Simulation summary

HSE06-D3(BJ)//r2SCAN+rVV10 predicts that the reaction H* + H* → H2(g) (recombinative desorption) at two top atoms that face each other across a trough (Si-H and Ge-H) on H-passivated Si(110) (cell cross-section 1.25 nm² parallel to the surface) (remark: not checked against measurements) has a net reaction energy to the desorbed, separated products of 2.06 eV, a ΔEr to the adsorbed product state, prior to desorption of 2.01 eV and an E_des of the gaseous product of 0.05 eV.
LAK on r2SCAN geometries predicts that a Ga atom (bonded to 4 O at 1.81 to 1.89 Å) in amorphous ternary oxide containing indium and gallium in a mole ratio of 1 to 5 (quenched structure 8, no defects) (remark: such values missed their lab check; a learned potential made the glass) has a ⁷¹Ga quadrupole coupling constant (C_Q) of 13.6 MHz.
r2SCAN+rVV10 gives the reaction Si-O + H2 → Si-H + H-O of one molecule with one Si-O bond in MgSiO3 in non-crystalline form (reaction at Si in 4-fold O coordination, cleaving a representative 1.63 Å bond to O that is linked to 1 Si and 2 Mg at 117° and 125° to the cleaved bond) (remark: this method missed its lab check on reaction energies; a learned potential made the glass; other bonds change too; the search is unsure in glasses with a metal) a ΔEr with respect to the isolated gas molecule and the empty glass host (exothermic if < 0) of 1.82 eV.
r2SCAN meta-GGA predicts that an O atom (bonded to 2 Ga and 2 Zn; 3.52 Å from the defect) at interstitial H (charge -1; as a hydroxyl; nearest metals Ga at 2.3 Å, Ga at 2.4 Å, Ga at 2.6 Å, Zn at 2.7 Å and Ga at 3.1 Å) in amorphous ternary oxide containing gallium and zinc in a mole ratio of 5 to 1 (remark: not checked against measurements; a learned potential made the glass; metals trap two of the electrons; without the cell's charged background, about 0.2 eV higher per unit of positive charge; with the core hole its sign may differ) has an initial-state ΔBE(O 1s) vs. the O mean in the defect-free film of 0.36 eV and a ΔEB(O 1s, initial state) with respect to the same site in the defect-free cell of -0.09 eV.
HSE06 hybrid DFT gives an interface-adjacent O interstitial in the SiO2/GaN(1-100) heterostructure (a-SiO2, distance to interface 1 = 0.7 Å, q = +2: bonds to 2 Ga + 1 Si, q = -2: bonds to 1 Ga + 1 Si) (remark: one site in one model; a metastable level; this method missed its lab check) a trap energy ET − EV for the -1/-2 transition, with respect to the a-SiO2 valence band of 3.97 eV and a (-1/-2) charge transition level below the CBM of amorphous SiO2 of 3.50 eV.
DFT (PBEsol) predicts that C diffusion along the coincidence interface of Ru(0001) with Ta-terminated WC-type TaN(0001) (16:13 coincidence cell, rotation angle 13.9°, TaN strained by 2.2% and 2.2%) (remark: the same calculation in r2SCAN missed its lab check; an idealized interface; metastable, as the host can rebuild around the defect) has a segregation energy relative to the most stable site in bulk Ru (negative = favourable) of -2.26 eV.
r2SCAN meta-GGA predicts that migration of the W interstitial in IrSi (#62) (short axis b, intermediate axis a, long axis c) has a Bader atomic charge of tungsten in the transition-state configuration of 0.86 e, a local magnetic moment on W in the transition state of 0 μ_B, a saddle-point relaxation volume of 21.9 Å3, a minimum W-Si distance at the transition state of 2.40 Å and a minimum W-Ir distance at the transition state of 2.46 Å.
transition-state theory on PBEsol with r2SCAN+rVV10's prefactor gives a single Ni adatom on Ag(111) under 3% of biaxial compression (remark: not checked against measurements; only a scale, as the barrier is under 3 kT) a per-path rate constant for hopping in the lowest-barrier direction at 25 °C of 2.4e+11 s⁻¹, a per-path rate constant for hopping in the lowest-barrier direction at 100 °C of 3.7e+11 s⁻¹, a per-path rate constant for hopping in the lowest-barrier direction at 250 °C of 5.9e+11 s⁻¹ and a per-path rate constant for hopping in the lowest-barrier direction at 400 °C of 7.8e+11 s⁻¹.
r2SCAN meta-GGA predicts that AlMo3 (#223) (Cr3Si-type, (001)[010] shear, other stress components relaxed) has a G (small strain) of 112 GPa.
ωB97M-V//ωB97X-D3(BJ) gives gaseous MoCl4(thf)2 (name: tetrachlorobis(tetrahydrofuran)molybdenum) (remark: not checked against measurements) a vertical EA of 2.46 eV, an adiabatic electron affinity EA_ad of 2.97 eV and an E(neutral) − E(anion) at the anion's equilibrium geometry of 3.20 eV.
optB88-vdW on rev-vdW-DF2 geometries gives an ordered monolayer of the carboxylic acid C13H26O2 (R-COOH → RCOO* + H*, R = dodecyl, H* on a surface anion) on clean rutile GeO2(110) (remark: this kind of calculation missed its lab check; sensitive to the slab's thickness; at one density or more, protons moved, so the layer isn't quite the equation's product) a grafting density giving the lowest per-molecule energy (of 2.8, 3.74 and 4.2) of 3.74 molecules/nm².
RPBE at r2SCAN's lattice gives the H_i–O_i pair in hexagonal La2O3 (#164) (charge -1, at a 6-fold site of O, C2h symmetry, local vibrational mode: the highest of 5, a bend or wag of H across its bonds to O and O) (remark: the structure may be metastable in r2SCAN) an ω_harm (70-site cell, 1 k-point) of 1267 1/cm.
HSE06 hybrid DFT predicts that oxygen vacancy near the a-Y2O3/a-SiO2 interface (at a depth of 3.7 Å in amorphous Y2O3 from interface 1, 3-fold coordinated by Y) (remark: one site in one model; this method missed its lab check) has a trap energy ET − EV for the +1/0 transition, with respect to the a-Y2O3 valence band of 3.95 eV, a (+1/0) charge transition level below the CBM of amorphous Y2O3 of 1.21 eV, a trap energy ET − EV for the +1/0 transition, with respect to the a-SiO2 valence band of 5.51 eV and a (+1/0) charge transition level below the CBM of amorphous SiO2 of 1.97 eV.
rev-vdW-DF2 predicts that the reaction SiF* → F* + Si* on Si-terminated tetragonal WSi2(112) precovered with 12.1 O per nm² (1.24 nm² of surface per periodic cell) (remark: not checked against measurements; the surface itself rearranges; the layer rearranges into a higher form than its reference, and a lower one may exist; an adsorbed state may be short-lived; may include a further rebuilding of the surface) has an energy of reaction with all species adsorbed separately of -0.66 eV.
HSE06 hybrid DFT gives the Cl_Se–H_i pair in 2H-Se2W (2H polytype, at the measured lattice, charge -1, Cs symmetry, local vibrational mode: the 3rd highest of 3) a harmonic wavenumber of 837 1/cm.
RPBE on r2SCAN geometries gives Cd diffusion by exchange with a vacancy in NTa (#189) (at a Ta lattice site with a paired Ta vacancy, rich limits bounded by the pure elements or by spontaneously forming vacancies, no competing compounds included) (remark: the same calculation in r2SCAN missed its lab check; may not be converged with the cell's size; diffusion in real samples may be far faster) an Ea for diffusion, equilibrium cv, Ta-rich of 6.39 eV and an Ea for diffusion, equilibrium cv, N-rich of 4.42 eV.